unimolecular rate theory on PBE0-D3(BJ) gives gaseous ZrCp2Cl2 (N2 bath gas at 100 Pa, reactant at 10 Pa) (remark: the same calculation in ωB97M-V missed its lab check on main-group rates) an upper-limit log10 k_tot (k_tot in s⁻¹), single-step unimolecular dissociation, all channels, 100 °C of -29.2, an upper-limit log10 k_tot (k_tot in s⁻¹), single-step unimolecular dissociation, all channels, 200 °C of -18.7, an upper-limit log10 k_tot (k_tot in s⁻¹), single-step unimolecular dissociation, all channels, 300 °C of -11.8, an upper-limit log10 k_tot (k_tot in s⁻¹), single-step unimolecular dissociation, all channels, 400 °C of -7.0 and a lower bound on the temperature at which the total one-step unimolecular decomposition rate reaches 0.01 s⁻¹ of 550 °C.
unimolecular rate theory on r2SCAN-D4//PBE0-D3(BJ) gives gaseous AlCl2F (N2 bath gas at 100 Pa, reactant at 10 Pa) (remark: the same calculation in ωB97M-V missed its lab check on main-group rates) an upper-limit log10 k_tot (k_tot in s⁻¹), single-step unimolecular dissociation, all channels, 100 °C of -52.1, an upper-limit log10 k_tot (k_tot in s⁻¹), single-step unimolecular dissociation, all channels, 200 °C of -38.4, an upper-limit log10 k_tot (k_tot in s⁻¹), single-step unimolecular dissociation, all channels, 300 °C of -29.5 and an upper-limit log10 k_tot (k_tot in s⁻¹), single-step unimolecular dissociation, all channels, 400 °C of -23.3.
unimolecular rate theory on ωB97M-V//PBE0-D3(BJ) gives gaseous Co(acac)2 (10 Pa in 100 Pa of N2, acac: acetylacetonate) (remark: this method missed its lab check on main-group rates) an upper-limit log10 k_tot (k_tot in s⁻¹), single-step unimolecular dissociation, all channels, 100 °C of -20.8, an upper-limit log10 k_tot (k_tot in s⁻¹), single-step unimolecular dissociation, all channels, 200 °C of -13.3, an upper-limit log10 k_tot (k_tot in s⁻¹), single-step unimolecular dissociation, all channels, 300 °C of -8.4, an upper-limit log10 k_tot (k_tot in s⁻¹), single-step unimolecular dissociation, all channels, 400 °C of -4.9 and a lower bound on the temperature at which the total one-step unimolecular decomposition rate reaches 0.01 s⁻¹ of 515 °C.
unimolecular rate theory on PBE0-D3(BJ) predicts that gaseous Rh(cod)Cp (10 Pa in 100 Pa of N2, cod: 1,5-cyclooctadiene) (remark: the same calculation in ωB97M-V missed its lab check on main-group rates; faster routes may be missing; the fastest channel needs a change of spin, so may be far slower) has an upper-limit log10 k_tot (k_tot in s⁻¹), single-step unimolecular dissociation, all channels, 100 °C of -29.1, an upper-limit log10 k_tot (k_tot in s⁻¹), single-step unimolecular dissociation, all channels, 200 °C of -18.7, an upper-limit log10 k_tot (k_tot in s⁻¹), single-step unimolecular dissociation, all channels, 300 °C of -11.9, an upper-limit log10 k_tot (k_tot in s⁻¹), single-step unimolecular dissociation, all channels, 400 °C of -7.1 and a lower bound on the temperature at which the total one-step unimolecular decomposition rate reaches 0.01 s⁻¹ of 555 °C.
unimolecular rate theory on ωB97M(2)//PBE0-D3(BJ) gives gaseous RuCl2(CO)3 (N2 bath gas at 100 Pa, reactant at 10 Pa) (remark: the same calculation in ωB97M-V missed its lab check on main-group rates; faster routes may be missing) an upper-limit log10 k_tot (k_tot in s⁻¹), single-step unimolecular dissociation, all channels, 100 °C of 6.9, an upper-limit log10 k_tot (k_tot in s⁻¹), single-step unimolecular dissociation, all channels, 200 °C of 6.9, an upper-limit log10 k_tot (k_tot in s⁻¹), single-step unimolecular dissociation, all channels, 300 °C of 6.8 and an upper-limit log10 k_tot (k_tot in s⁻¹), single-step unimolecular dissociation, all channels, 400 °C of 6.8.
unimolecular rate theory on ωB97M-V//PBE0-D3(BJ) gives gaseous CH3NH2 (N2 bath gas at 100 Pa, reactant at 10 Pa) (remark: this method missed its lab check on main-group rates) an upper-limit log10 k_tot (k_tot in s⁻¹), single-step unimolecular dissociation, all channels, 100 °C of -33.3, an upper-limit log10 k_tot (k_tot in s⁻¹), single-step unimolecular dissociation, all channels, 200 °C of -23.1, an upper-limit log10 k_tot (k_tot in s⁻¹), single-step unimolecular dissociation, all channels, 300 °C of -16.6 and an upper-limit log10 k_tot (k_tot in s⁻¹), single-step unimolecular dissociation, all channels, 400 °C of -12.0.
unimolecular rate theory on ωB97M-V//PBE0-D3(BJ) gives gaseous Ru(PF3)5 (N2 bath gas at 100 Pa, reactant at 10 Pa) (remark: this method missed its lab check on main-group rates) an upper-limit log10 k_tot (k_tot in s⁻¹), single-step unimolecular dissociation, all channels, 100 °C of -5.5, an upper-limit log10 k_tot (k_tot in s⁻¹), single-step unimolecular dissociation, all channels, 200 °C of -0.2, an upper-limit log10 k_tot (k_tot in s⁻¹), single-step unimolecular dissociation, all channels, 300 °C of 3.3, an upper-limit log10 k_tot (k_tot in s⁻¹), single-step unimolecular dissociation, all channels, 400 °C of 5.6 and a lower bound on the temperature at which the total one-step unimolecular decomposition rate reaches 0.01 s⁻¹ of 160 °C.
unimolecular rate theory on ωB97M(2)//PBE0-D3(BJ) predicts that gaseous TaF3 (N2 bath gas at 100 Pa, reactant at 10 Pa) (remark: the same calculation in ωB97M-V missed its lab check on main-group rates; the fastest channel needs a change of spin, so may be far slower; a ground state's spin is unsure) has an upper-limit log10 k_tot (k_tot in s⁻¹), single-step unimolecular dissociation, all channels, 100 °C of -72.6, an upper-limit log10 k_tot (k_tot in s⁻¹), single-step unimolecular dissociation, all channels, 200 °C of -54.4, an upper-limit log10 k_tot (k_tot in s⁻¹), single-step unimolecular dissociation, all channels, 300 °C of -42.6 and an upper-limit log10 k_tot (k_tot in s⁻¹), single-step unimolecular dissociation, all channels, 400 °C of -34.4.
unimolecular rate theory on CCSD(T)//PBE0-D3(BJ) gives gaseous TaI3 (N2 bath gas at 100 Pa, reactant at 10 Pa) (remark: the same calculation in ωB97M-V missed its lab check on main-group rates; a ground state's spin is unsure) an upper-limit log10 k_tot (k_tot in s⁻¹), single-step unimolecular dissociation, all channels, 100 °C of -29.9, an upper-limit log10 k_tot (k_tot in s⁻¹), single-step unimolecular dissociation, all channels, 200 °C of -21.0, an upper-limit log10 k_tot (k_tot in s⁻¹), single-step unimolecular dissociation, all channels, 300 °C of -15.3 and an upper-limit log10 k_tot (k_tot in s⁻¹), single-step unimolecular dissociation, all channels, 400 °C of -11.3.
unimolecular rate theory on r2SCAN-D4//PBE0-D3(BJ) predicts that gaseous MoH2Cp2 (N2 bath gas at 100 Pa, reactant at 10 Pa) (remark: the same calculation in ωB97M-V missed its lab check on main-group rates; the fastest channel needs a change of spin, so may be far slower) has an upper-limit log10 k_tot (k_tot in s⁻¹), single-step unimolecular dissociation, all channels, 100 °C of -7.1, an upper-limit log10 k_tot (k_tot in s⁻¹), single-step unimolecular dissociation, all channels, 200 °C of -2.4, an upper-limit log10 k_tot (k_tot in s⁻¹), single-step unimolecular dissociation, all channels, 300 °C of 0.7, an upper-limit log10 k_tot (k_tot in s⁻¹), single-step unimolecular dissociation, all channels, 400 °C of 3.0 and a lower bound on the temperature at which the total one-step unimolecular decomposition rate reaches 0.01 s⁻¹ of 210 °C.
unimolecular rate theory on ωB97M-V//PBE0-D3(BJ) gives gaseous WOCl3 (10 Pa in 100 Pa of N2) (remark: this method missed its lab check on main-group rates; a ground state's spin is unsure) an upper-limit log10 k_tot (k_tot in s⁻¹), single-step unimolecular dissociation, all channels, 100 °C of -33.7, an upper-limit log10 k_tot (k_tot in s⁻¹), single-step unimolecular dissociation, all channels, 200 °C of -23.3, an upper-limit log10 k_tot (k_tot in s⁻¹), single-step unimolecular dissociation, all channels, 300 °C of -16.7 and an upper-limit log10 k_tot (k_tot in s⁻¹), single-step unimolecular dissociation, all channels, 400 °C of -12.1.
unimolecular rate theory on r2SCAN-D4//PBE0-D3(BJ) predicts that gaseous C6H6 (N2 bath gas at 100 Pa, reactant at 10 Pa) (remark: the same calculation in ωB97M-V missed its lab check on main-group rates; faster routes may be missing) has an upper-limit log10 k_tot (k_tot in s⁻¹), single-step unimolecular dissociation, all channels, 100 °C of -45.0, an upper-limit log10 k_tot (k_tot in s⁻¹), single-step unimolecular dissociation, all channels, 200 °C of -31.8, an upper-limit log10 k_tot (k_tot in s⁻¹), single-step unimolecular dissociation, all channels, 300 °C of -23.1 and an upper-limit log10 k_tot (k_tot in s⁻¹), single-step unimolecular dissociation, all channels, 400 °C of -17.0.